Crystal & Symmetry & Method & Remark & Enthalpy of mixing ΔH_mix from the P6/mmm end members ScCu₂Al₃ and ScCu₂Ga₃ [meV per atom] \\
\hline
Sc₂Cu₄AlGa₅ & Cmmm & PBEsol & doubtful: the cell and its end members may not have kept one structure & -7.979 \\